crystal; space group; system; functional; remark; result; expt.
NbRuCo2; P4/mmm; -; r2SCAN meta-GGA; doubtful: it includes the strain energy of another functional's geometry; enthalpy of formation 0.0 eV per atom; -
Ge2As2Te5; P-3m1; -; rVV10; -; direction-averaged hole mass mh (harmonic mean) 0.126 m₀; -
Mn2PBr; R-3m; -; SevenNet-0 (machine-learned potential); not the ground state; mean atomic volume 19 Å3/atom; -
Cd5Pb3Te8; Cm; -; PET-MAD-S 1.6 (machine-learned potential); -; "isotropic shear modulus μ (Hill approximation) 9.23 GPa; E_VRH 24.71 GPa; ν (Hill average) 0.339; isotropic aggregate VP 2.440 km s⁻¹; transverse elastic wave velocity in the polycrystal 1.205 km s⁻¹; Debye temperature ΘD from the average sound velocity 122.0 K"; -
Y3NiAlS7; P63; spins alternating (0001) planes; DFT-LDA; -; theoretical energy gap 0.6 eV; -
D019 V3Sn; -; pressurized to 2 GPa; MS2; -; density of electronic states g(E) within roughly 0.2 eV on either side of the Fermi level 1.102 states/eV per atom; -
KScSiO4; P63; -; r2SCAN meta-GGA; -; theoretical energy gap 4.8 eV; -
B2 CoFe; Pm-3m; uniaxially strained by -3% along [110], zero transverse strain; DFT (PBEsol); -; "density of electronic states g(E) within roughly 0.2 eV on either side of the Fermi level 0.749 states/eV per atom; average electron speed at the Fermi level 3.372 10⁵ m/s; spin polarization near the Fermi level -63.71 %; maximum local spin moment 2.662 Bohr magnetons; energy relative to the unstrained structure 14.37 meV/atom; applied uniaxial stress (σ > 0 for tension) -12.71 GPa"; unstrained CoFe (ordered CsCl type, Pm-3m): ordered moment 3.05 μB (for Fe, approximate)
TiPt3Si3Ge; Pm; ε_[010] = +2%, uniaxial; DFT (PBEsol); -; density of electronic states g(E) within roughly 0.2 eV on either side of the Fermi level 0.536 states/eV per atom; -
Sc2AlN3; Immm; +1.5% biaxial strain in the (001) plane; r2SCAN+rVV10; -; "direction-averaged hole mass mh (harmonic mean) 0.413 m₀; energy relative to the unstrained structure 7.353 meV/atom; half-trace of the in-plane stress tensor (compression negative) 7.525 GPa"; -
Nb2Mo2S5Se3; P3m1; ε_biax = +2.4% in the (0001) plane; r2SCAN+D3(BJ); doubtful; density of electronic states g(E) within roughly 0.4 eV on either side of the Fermi level 0.374 states/eV per atom; -
Ge3Si13; Cm; ε_biax = -1.6% in the (001) plane; DFT (PBEsol); -; direction-averaged hole mass mh (harmonic mean) 0.194 m₀; -
WMoSe2Te2; P-6m2; -; PBE+D3(BJ); -; frequency of the lowest Γ-point optical mode (negative values denote imaginary frequencies) 30.66 cm^-1; -
PbCdI4; P3m1; -; optB88-vdW+U; -; electron effective mass 0.51 m₀; -
ZrO2; P42/nmc; +1.5% shear, axes [001] and [100]; DFT (PBE); doubtful; direction-averaged hole mass mh (harmonic mean) 1.524 m₀; -
Hf3SiO4; Imm2; -; PET-OMat-S (machine-learned potential); without LO-TO splitting; highest-frequency Γ mode without LO–TO splitting 464 cm^-1; -